DFT results

BEEF-vdW on rev-vdW-DF2 geometries gives an ordered monolayer of the amine C18H39N (R-NH2 → RNH2*, R = octadecyl) on bare Rh(111) (5.36 molecules per nm², 1 per cell) (remark: not checked against measurements) a reaction energy per molecule relative to the uncoated surface and gas-phase molecules (negative = favorable) of -1.86 eV and a work function of the bare surface of 5.37 eV.
HSE06 ΔSCF gives a Si atom (bonded to 1 N at 1.78 Å and 3 Si at 2.36 to 2.55 Å; 2.5 Å from the defect's centre; 1.5 Å into the Si from the interface) at a Si vacancy (charge -1; spin moment 1 μB; 3.8 Å into the Si from the interface) in a stack of Si<sub>3</sub>N<sub>4</sub> on (001) silicon (remark: atoms' shifts narrowly missed their lab check; one small model of the interface; the mean of any spin-split line; atoms move off their sites; the frozen core made Si's shifts 12% too large in test molecules) a Si 2p core-level binding-energy shift ΔE<sub>B</sub> from the average peak position inside the pristine silicon of 0.17 eV.
r2SCAN gives diffusion of the pair of substitutional C and a vacancy on Si sites in bulk tetragonal MoSi2 (remark: this method missed its lab check) an E<sub>mig</sub> of 1.26 eV.
DD-r2SCAN gives a substitutional fluorine impurity at the oxygen site complexed with a beryllium vacancy in wurtzite beryllium oxide (in its lowest form at each charge) (remark: the spin is unsure; not checked against measurements) a relaxation volume in charge state +1 with the Fermi level at the valence band maximum of 3.5 Å^3, a relaxation volume for q = +1, E<sub>F</sub> at the CBM of 11.6 Å^3, a dΔE_f/dε for (001) in-plane biaxial strain (positive in tension), q = +1, ε<sub>F</sub> = 0 at the VBM of -24 meV/%, a strain sensitivity of the defect formation energy under [100] uniaxial tensile stress, signed minimum over orientations (q = +1, Fermi level at VBM) of -16 meV/% and a strain coefficient of the formation energy (tension positive) for uniaxial loading along [100] with free lateral relaxation, most positive over orientations, charge +1, Fermi level at E<sub>V</sub> of 5 meV/%.
HSE06 on r2SCAN geometries gives BAs (F-43m) with C on 3.12% of the As sites (1.1×10²¹ cm⁻³) (periodic array of neutral dopants, at the undoped r2SCAN lattice, no spin-orbit coupling) (remark: this method missed its lab check) a hole conductivity effective mass of 0.354 mₑ and a Drude plasma frequency of 2.11 eV.
r2SCAN gives an In atom (bonded to 5 O and 1 H; to 5 O without the defect; 1.82 Å from the defect) at interstitial H (charge -1; as H on metal; nearest metals In at 1.8 Å, In at 1.8 Å, In at 3.2 Å, In at 3.5 Å and In at 3.6 Å) in amorphous In-Zn mixed oxide with a molar In-to-Zn ratio of 2:1 (remark: such values missed their lab check, which had only other elements; a learned potential made the glass; usually not the lowest form at this charge; includes a lasting rearrangement of the glass) a C_Q(¹¹⁵In) of 192 MHz and a η<sub>Q</sub> of 0.68.
PBEsol with a finer k-mesh on r2SCAN+rVV10 geometries gives (001)-oriented polar orthorhombic Hf<sub>0.5</sub>Zr<sub>0.5</sub>O<sub>2</sub> (space group Pca2_1) between short-circuited titanium-terminated TiB<sub>2</sub>(0001) electrodes (8 cation planes thick, ordered alloy, AlB2-type TiB2 strained to fit the film, abrupt single-domain model, polarization counted from cubic fluorite) (remark: the same calculation in HSE06 missed its lab check; a band edge is near the Fermi level in r2SCAN+rVV10, so carriers may spill into the film; electrons in the film probably pin an interface's barrier) an electron injection barrier at the electrode to which the polarization points of 0.15 eV.
DD-r2SCAN predicts that a substitutional aluminum impurity at the zinc site complexed with a zinc vacancy in InGaZnO<sub>4</sub> (IGZO) (space group P2/m, No. 10) (with its cations ordered, net spin 1 μB at charge 0 and 0 μB at charge -1) (remark: one charge is never the lowest (negative U)) has an offset ΔQ of the potential energy curve minima for charge states 0 and -1 of 3.91 amu^½ Å and a largest single-atom relaxation between charge states 0 and -1 of 0.26 Å.
HSE06 gives a substitutional silver impurity at the hafnium site in baddeleyite-type hafnium oxide (charge -2, spin 1/2, about C1 symmetry, nucleus: Hf with 7 O at 1.97 to 2.25 Å, 3.82 Å from the atom with the most spin) a net spin within the atom's Voronoi cell of 0.006 electrons and a d-projected spin magnetization within the atom's PAW sphere of 0.007 electrons.
r2SCAN on r2SCAN+rVV10 geometries gives the adsorbed product of the step SiCl3* → SiCl2* + Cl* (earlier: Si2Cl6 dissociates at its bond to SiCl3; SiCl3 = trichlorosilyl) on bare Ge(100), with buckled dimers (p(2×2)) (coverage 0.78 per nm²) (remark: the product may have lower forms) an adsorption-induced vacuum level shift ΔE<sub>vac</sub> (relative to the surface without adsorbate) of 0.49 eV.
LDA gives wurtzite AlN with Mg on 8.33% of the cation sites and Ti on 8.33% of the cation sites ((0001) film at +2% biaxial strain, one quasi-random Al40Mg4Ti4N48 cell, lowest unconstrained path found for polarization reversal in 48 formula units) (remark: not checked against measurements) a ferroelectric switching barrier of 71.0 meV per formula unit.
harmonic transition-state theory on r2SCAN+rVV10//rev-vdW-DF2 predicts that H split-off from the Ru(C<sub>6</sub>H<sub>6</sub>)(chd) adsorbate, leaving Ru(cyclo[CCHCHCHCHCH])(chd)* and H*, on Ru(10-15) precoated with 5.9 CO per square nanometre (1.69 nm² cell, chd: 1,3-cyclohexadiene) (remark: the same calculation in rev-vdW-DF2 missed its lab check on clean surfaces' barriers; any barrier to entering the layer is left out; may be too fast, as any rise to the separated fragments isn't counted) has a log10 of the reactive sticking probability at 300 °C, assuming no blocking by the layer of 0.0.
ωB97X-D3(BJ) predicts that the encounter complex for gas-phase conversion of MoH<sub>2</sub>Cl<sub>3</sub> and AlH<sub>3</sub> into MoH<sub>3</sub>Cl<sub>2</sub> and AlH<sub>2</sub>Cl by ligand exchange (doublet) has a separation of the aluminum and chlorine atoms between which the reaction forms a bond of 3.28 Å and a Mayer bond order (MBO) of the Al–Cl bond created during the reaction of 0.02.
r2SCAN+rVV10//rev-vdW-DF2 gives CHCHCHCHCCH adsorbed on the Ir(100) surface (remark: the same calculation in rev-vdW-DF2 missed its lab check) a reaction energy of formation from gaseous CH<sub>4</sub> and gaseous H<sub>2</sub> of 4.30 eV.
PBEsol predicts that the W adatom on the Si/W-terminated (110) surface of C11b WSi<sub>2</sub> (ideal cut) (remark: not checked against measurements; its lowest form is W on Si's site plus Si adatom; this ideal face wouldn't be stable in equilibrium; may not be converged with the cell's size) has an effective formation energy at 300 °C relative to the stoichiometric bulk crystal of 1.87 eV.
RPBE//r2SCAN+rVV10 predicts that the reaction O(g) → O(surface) on O-covered Pd(111) at a coverage of 11.4 O atoms/nm², starting from the clean surface (0.79 nm² cell) (remark: r2SCAN+rVV10 missed its lab check; a rebuilt layer, which a real surface needn't reach; its electronic state is in doubt; r2SCAN+rVV10's magnetism here may be an artefact) has a mean energy of reaction for building up this coverage from zero of -3.26 eV.
HISS predicts that Zn on Al's site next to interstitial H in alpha-Al2O3 (space group R-3c) (net spin 0 μB at charge 0 and 1 μB at charge -1, in a metastable form at charge 0) (remark: one charge is never the lowest (negative U); one vibration describes it poorly; such values missed their lab check) has a dimensionless Huang–Rhys coupling constant S for the defect relaxing in charge state 0 from its charge -1 geometry of 25, a 1D effective phonon energy ħΩ, charge 0, 0/-1 CCD of 197 meV and a 1D effective phonon energy ħΩ, charge -1, 0/-1 CCD of 57 meV.
PBEsol on r2SCAN geometries predicts that vacancy-mediated antimony diffusion in HfC (hafnium carbide) (space group Fm-3m, No. 225) (on Hf's site, paired with a vacancy of Hf) (remark: not checked against measurements; a lower path may be missing; activation energies built on it missed their lab check) has a migration energy for three-dimensional diffusion of 5.91 eV and an E<sub>saddle</sub>,max (solute hops) − E<sub>min</sub> (solute–vacancy pair) of 3.16 eV.
PBEsol on HSE06+D3(BJ) geometries gives an S vacancy (charge 0; 1.5 Å into the monolayer MoS2 from the interface; nearest its centre are S at 1.0 Å, Mo at 2.2 Å and S at 2.3 Å) in a stack of amorphous SiO<sub>2</sub> film on a monolayer of MoS<sub>2</sub> (remark: atoms' shifts narrowly missed their lab check; one small model of the interface; includes a wider rearrangement of the stack; atoms move off their sites) an initial-state contribution to the defect-induced S 2p binding-energy shift of an atom 3.2 Å from the defect's center of 0.10 eV, an initial-state contribution to the defect-induced Mo 3d binding-energy shift of an atom 3.2 Å from the defect's center of -0.05 eV, an initial-state contribution to the defect-induced S 2p binding-energy shift of an atom 3.4 Å from the defect's center of 0.06 eV, a mean initial-state S 2p core-level shift (CLS) in binding energy due to the defect for 2 atoms at 3.9 Å from its centre of -0.01 eV, a mean initial-state S 2p core-level shift (CLS) in binding energy due to the defect for 2 atoms at 4.1 Å from its centre of 0.06 eV and an initial-state contribution to the defect-induced Mo 3d binding-energy shift of an atom 4.4 Å from the defect's center of -0.04 eV.
LAK ΔSCF on r2SCAN geometries predicts that an O atom (neighbours Ga at 1.91 Å (which has 5 O), In at 2.04 Å (5 O), In at 2.07 Å (5 O); 3.92 Å from the defect) at an O vacancy (charge +2; the missing O was bonded to 3 In and 1 Ga; nearest metals Ga at 1.8 Å, In at 2.1 Å, In at 2.1 Å, In at 2.6 Å and Ga at 3.8 Å) in amorphous In-Ga mixed oxide with a molar In-to-Ga ratio of 2:1 (remark: not checked against measurements; a learned potential made the glass; includes a lasting rearrangement of the glass; without the cell's charged background, about 0.2 eV higher per unit of positive charge) has a core-electron binding energy shift ΔCEBE of O 1s from the O mean in the defect-free film of -0.06 eV.
r2SCAN molecular dynamics gives one impact of a neutral 25 eV Cl atom on dimerized Si(100) (2×1) with a single F chemisorbed on every dimer atom (incident along the normal, on a line that passes 1.31 Å from Si 2.5 Å below the top and 0.63 Å from Si 3.9 Å below the top, slab at 0 K, depths below the host's highest atom, negative above it) (remark: one trajectory, not a mean) a ΔPE at 33.2 fs of -0.97 eV, a ΔPE at 38.6 fs of 0.10 eV, a ΔPE at 62.6 fs of 10.99 eV, a ΔPE at 125.6 fs of 16.24 eV, a ΔPE at 237.1 fs of 10.17 eV and a ΔPE at 343.9 fs of 10.04 eV.
TASK on r2SCAN geometries gives α-Ga2O3 (R-3c) with Sn on 3.12% of the Ga sites (1.3×10²¹ cm⁻³) (periodic array of neutral dopants, at the undoped r2SCAN lattice, no spin-orbit coupling) (remark: the same calculation in HSE06 missed its lab check) a calculated band gap change of the undoped host at the same electron concentration in a jellium background of -0.036 eV, a m*<sub>opt</sub> (undoped host + jellium, same electron concentration) of 0.445 mₑ and a bare plasma energy of the jellium-doped host at the same electron density of 2.00 eV.
r2SCAN-D4//ωB97X-D3(BJ) gives the reaction PCl<sub>2</sub>(NiPr<sub>2</sub>)(g) → PCl<sub>2</sub>(g) + NiPr<sub>2</sub>(g) (remark: not checked against measurements) a bond dissociation energy (BDE) at 0 K of 2.76 eV.
r2SCAN molecular dynamics predicts that one impact of a neutral 25 eV Ar atom on β-Si<sub>3</sub>N<sub>4</sub>(0001) slab functionalized with 6.0 NH<sub>2</sub> and 6.0 NH per square nanometre, onto which 2.7 HCl per square nanometre were added (incident along the normal, aimed at a point 0.1 Å from the highest Si atom, on a line that passes 1.66 Å from H 4.3 Å above the top and 1.73 Å from N 3.3 Å above the top, slab at 0 K, at the moment of the greatest force on the projectile) (remark: the total energy wasn't well conserved; one trajectory, not a mean) has an E<sub>kin</sub> of the projectile of 11.08 eV.
ωB97X-D3(BJ) gives an intermediate of the gas-phase ligand exchange MoCp2Cl2 + AlH3 → MoHCpCl2 + AlH2Cp (singlet, with both the old and the new bonds) a ΔS(298 K, 1 bar) relative to separated reactants of -157.2 J/(mol K), a r(Mo–Al) for the extra bond linking the two reactants of 2.96 Å, a Mayer bond index of the additional Mo–Al bond joining the two reactants of 0.35 and a Hirshfeld partial charge summed over the first reactant's atoms of 0.14 e.
PBEsol predicts that diffusion of the Ti vacancy along the Σ3 (111)[1-10] symmetric tilt grain boundary in rock-salt TiN (remark: not checked against measurements) has a segregation energy relative to the same defect in bulk TiN (negative = favourable) of 0.07 eV.
HSE06-D3(BJ)//r2SCAN+rVV10 predicts that the etch step (*O)3Si(OH) + HF(g) + NH3(g) → (*O)2SiF(OH) + *OH + NH3(g) (HF breaking the Si-O back bond, with NH3 as the proton's relay) on amorphous SiO<sub>2</sub> carrying 2.1 O-bound trimethylsilyl groups and 2.1 OH on each square nanometer (at the Si that starts bonded to O at 1.60, O at 1.61, O at 1.62 and O at 1.65 Å, whose 1.61 Å bond breaks, 1.45 nm² cell) (remark: r2SCAN+rVV10 missed its lab check on barriers; a lower path may exist; a proton is already shared or passed in the adsorbed state; one patch of a glass that a learned potential made; one site of one small amorphous model) has a ΔE‡ relative to the adsorbed reactants of 1.68 eV.
ωB97X-D3(BJ) gives gaseous Sc(vinyl)3 (name: trivinylscandium) a Sc Hirshfeld charge of 0.50 e and a Hirshfeld charge on each vinyl ligand of -0.17 e.
r2SCAN gives CoAl (cobalt aluminide) (space group Pm-3m, No. 221) (in biaxial tension in (110), equal strains in the plane, free along its normal) (remark: run without spin, though a magnetic state lies lower at the highest stress) an average in-plane true stress at 0.8% biaxial strain of 3.45 GPa, an average in-plane true stress at 2% biaxial strain of 8.07 GPa, an average in-plane true stress at 4% biaxial strain of 14.4 GPa, an average in-plane true stress at 6% biaxial strain of 19.3 GPa, an average in-plane true stress at 8% biaxial strain of 22.8 GPa and an average in-plane true stress at 10% biaxial strain of 25.4 GPa.
rev-vdW-DF2 gives the reaction HfH(cyclo[CCHCHCHCH])(Cp)* → HfH(Cp)* + cyclo[CCHCHCHCH]* on Hf/N-terminated HfN(100) (remark: the saddle has no imaginary mode on a rigid slab) a transition-state Hf–C bond length for the bond being broken of 4.11 Å, a transition-state net Bader charge of the adsorbate of -1.43 e and a ZPE correction to E<sub>a</sub>,fwd of -0.14 eV.
r2SCAN molecular dynamics gives the S PKA in WS<sub>2</sub> (tungsten disulfide) (2H polytype, bonded to 3 W, 150-atom cell at 0 K, at r2SCAN+rVV10's lattice, kicked along [-0.11 -0.89 1 -0.55], 104° from pointing at a bonded neighbour, on a line that passes 1.1 Å from the S atom 4.7 Å ahead, one trajectory after a recoil of 15.7 eV) a PKA displacement at t = 40.21 fs of 2.99 Å, a PKA displacement at t = 58.05 fs of 3.45 Å, a PKA displacement at t = 88.18 fs of 3.77 Å, a PKA displacement at t = 131.73 fs of 4.87 Å, a PKA displacement at t = 201.05 fs of 5.33 Å and a PKA displacement at t = 294.48 fs of 5.26 Å.
harmonic transition-state theory on optB88-vdW//rev-vdW-DF2 predicts that *CH<sub>2</sub>N → *CH<sub>2</sub> + *N on Ni<sub>2</sub>Al<sub>3</sub>(10-11) (Al-terminated) (remark: the same calculation in rev-vdW-DF2 missed its lab check on barriers; a structure isn't fully relaxed) has a log10(k<sub>1</sub>/s⁻¹), forward step, T = 200 °C of 3.9, a log10(k<sub>1</sub>/s⁻¹), forward step, T = 300 °C of 5.6, a log10(k<sub>1</sub>/s⁻¹), forward step, T = 400 °C of 6.9 and a log10 of the reverse reaction rate per site in s⁻¹ at unit coverages and 300 °C of -6.2.